{"formula": "F in place of O in the a-HfO₂ stack between W(110) electrodes, with an added 6.2 O/nm²", "case": "d = 1.6 Å from the electrode's outermost plane, interface 1, 1 Hf + 2 W coordination, 8.8×10¹³ cm^-2", "xc": "DFT-r2SCAN", "remark": "one site in one model", "Bader electrons gained by the electrode from the defect": 0.48, "shortest bond length of the F atom, to Hf [angstrom]": 2.14, "q_B(F), the net Bader charge [e]": -0.80}
{"formula": "substitutional magnesium on the hafnium site in a monoclinic HfO₂(010) capacitor with two Mo(110) electrodes and 5.6 extra oxygen atoms per square nanometer", "case": "7-fold O-coordinated site in m-HfO₂, 3.2 Å from the electrode's outermost plane at interface 1, 9.4×10¹³ cm⁻²", "xc": "LAK", "remark": "one site in one model", "Bader electrons gained by the electrode from the defect": -0.75, "q_B(Mg), the net Bader charge [e]": 1.77}
{"formula": "oxygen vacancy defect in a monoclinic-phase HfO₂(010) capacitor with top and bottom TiN(001) electrodes and 3.7 more oxygen atoms per nm²", "case": "4-fold Hf-coordinated site in m-HfO₂, 4.3 Å from the electrode's outermost plane at interface 1, 9.4×10¹³ cm⁻²", "xc": "DFT-r2SCAN", "remark": "one site in one model", "Bader electrons gained by the electrode from the defect": 1.01, "shortest distance between Hf atoms across the vacancy [angstrom]": 3.74}
{"formula": "O vacancy in a stack of orthorhombic Hf0.5Zr0.5O2 between W(001) electrodes with 6.0 more O per nm²", "case": "d = 2.1 Å from the electrode's outermost plane, interface 1, 1 W + 2 Zr coordination, 7.5×10¹³ cm^-2", "xc": "LAK", "remark": "one site in one model", "Bader electrons gained by the electrode from the defect": 0.92}
{"formula": "O_i in an a-ZrO₂ stack with TiN(001) electrodes on both sides", "case": "N = 8.6×10¹³ cm⁻², 2.0 Å from the electrode's outermost plane at interface 2", "xc": "DFT-HSE06", "remark": "one site in one model; the defect moves or rebonds away from this site", "Bader electrons gained by the electrode from the defect": -0.13, "q_B(O), the net Bader charge [e]": -1.36}
{"formula": "La-for-Al substitution in the amorphous Al₂O₃ layer of an Mo(110)-electrode stack", "case": "interface 1, 2.7 Å from the electrode's outermost plane, site with 4 O neighbours, 8.9×10¹³ per cm²", "xc": "DFT-HSE06", "remark": "one site in one model", "Bader electrons gained by the electrode from the defect": -0.09, "q_B(La), the net Bader charge [e]": 2.06}
{"formula": "Cl in place of O in the a-Al₂O₃ stack between W(110) electrodes, with an added 6.2 O/nm²", "case": "d = 1.8 Å from the electrode's outermost plane, interface 1, 1 Al + 3 W coordination, 8.8×10¹³ cm^-2", "xc": "DFT-HSE06", "remark": "one site in one model; the defect moves or rebonds away from this site; unstable Bader basins", "Bader electrons gained by the electrode from the defect": 0.68, "q_B(Cl), the net Bader charge [e]": -0.72}
{"formula": "F-for-O substitution in the amorphous HfO₂ layer of an Ru(0001)-electrode stack", "case": "3.0 Å from the electrode's outer plane at interface 1, in the amorphous HfO2, at a site bonded to 3 Hf + 1 Ru, 10.5×10¹³ per cm²", "xc": "LAK", "remark": "one site in one model; the defect moves or rebonds away from this site; includes another atom's leaving its site", "Bader electrons gained by the electrode from the defect": 0.37, "q_B(F), the net Bader charge [e]": -0.82}
{"formula": "V_O in Ru(0001)/a-Al₂O₃/Ru(0001)", "case": "in a-Al₂O₃, 5.5 Å from the outermost atomic plane of the electrode at interface 2, coordinated by 3 Al, 10.5×10¹³ cm⁻²", "xc": "DFT-HSE06", "remark": "one site in one model; run without spin", "Bader electrons gained by the electrode from the defect": 1.24, "shortest distance between Al atoms across the vacancy [angstrom]": 3.00}
{"formula": "vacancy on an O site in a stack of amorphous Ta₂O₅ with TiN(001) electrodes on both sides", "case": "d = 2.1 Å from the electrode's outermost plane, interface 1, 2 Ta + 1 Ti coordination, 8.6×10¹³ cm^-2", "xc": "DFT-PBEsol", "remark": "one site in one model", "Bader electrons gained by the electrode from the defect": 0.20}
{"formula": "O_i in an a-Al₂O₃ stack with TiN(001) electrodes on both sides", "case": "N = 8.6×10¹³ cm⁻², 2.0 Å from the electrode's outermost plane at interface 2", "xc": "DFT-PBEsol", "remark": "one site in one model", "Bader electrons gained by the electrode from the defect": -1.17, "q_B(O), the net Bader charge [e]": -1.45}
{"formula": "oxygen vacancy in a stack of (001)-oriented monoclinic HfO₂ between two TaN(001) electrodes", "case": "d = 2.0 Å from the electrode's outermost plane, interface 1, 2 Hf + 1 Ta coordination, 7.5×10¹³ cm^-2", "xc": "LAK", "remark": "one site in one model; the defect moves or rebonds away from this site; unstable Bader basins", "Bader electrons gained by the electrode from the defect": 1.29}